Calculated properties

When AlInGa2S6 (space group R3) is calculated with PET-OMat-S (machine-learned potential), the shear modulus (Hill average) is 25.35 GPa, the Young's modulus (Hill average) is 68.75 GPa, the highest zone-centre vibration of the computed cell is 354.5 cm⁻¹, the energy of mixing from InGaS3 and AlGaS3 in the R3c structure is 2.320 meV/atom, the Poisson's ratio (Hill average) is 0.356 and the longitudinal speed of sound in a polycrystal is 5.296 km/s. We ran r2SCAN on neutral Al on the Ga site in AlGaAs2 (space group Pmc21) (32-atom simulation cell, with respect to the elemental phases) (remark: doubtful: it includes the strain energy of another functional's geometry) and found that its formation energy is -0.37 eV. As measured, Ag (Fm-3m) has a mean surface energy of 1.14 J/m² (crystal-vapour). We ran r2SCAN on the (0001) surface of 4H-Ag (space group P63/mmc) (7.3 Å film) (remark: doubtful: it includes the strain energy of another functional's geometry) and found that its surface energy is 0.89 J/m². We ran PBE on Bi2Sr2O4BrCl (space group Amm2) and found that its static dielectric constant is 18.6. When the Cd3SSeTe (11-20) surface (space group P3m1) (8.8 Å thin film) is calculated with Stillinger-Weber (force field), the surface energy is 0.70 J/m². We ran PBE+U on rutile-type VF2 and found that its largest spin moment on one atom is 2.786 μB. When the NiPd (11-20) surface (space group R-3m) (5.3 Å thin film) is calculated with LDA, the surface energy is 2.55 J/m². When the baddeleyite-type TaNO (001) surface (10.3 Å thin film) is calculated with r2SCAN, the mean distance to the nearest neighbour is 1.967 Å, the distance between the film's outermost nuclei is 9.893 Å and the shortest distance between two atoms is 1.910 Å. We ran revPBE on a sheet of Sb2SeTe2 (remark: doubtful) and found that its electron affinity is 4.46 eV. Experiment gives Te (P3121) a band gap of 0.32 eV (298 K). We ran r²SCAN+rVV10 on trigonal Te (space group P3121) and found that its calculated smallest direct gap is 0.316 eV. We ran optB88-vdW on TiPdSi2 (space group Pmn21) (remark: doubtful: it includes the strain energy of another functional's geometry) and found that its formation energy is -0.43 eV per atom. When Al3GaAs2N2 (space group Fmm2) is calculated with PBEsol, the formation energy is -0.50 eV per atom. When the stage-1 LiC6 (10-10) surface (11.2 Å thin film) is calculated with PBEsol, the surface energy is 4.12 J/m². We ran AM05 on Hf8AlGa3 (space group P422) (remark: doubtful: it includes the strain energy of another functional's geometry) and found that its formation energy is -0.40 eV per atom. In experiments on Mn (I-43m), the bulk modulus is 119 GPa (298 K). We ran PBEsol on Mn (space group Fm-3m) (remark: doubtful) and found that its bulk modulus is 312 GPa. As measured, unstrained InSe (β, P63/mmc) has a = 4, c = 16.62 Å (exfoliated flakes, X-ray diffraction). When beta-InSe (biaxially strained by +1.5% in the (0001) plane) is calculated with PBE+D3(BJ), the lattice constant a is 4.088 Å and the lattice constant c is 16.56 Å.